- La$_6$Zn$_7$ intermetallic [R$\bar{3}$m]: DFT-r2SCAN volume 24.0 Å³/atom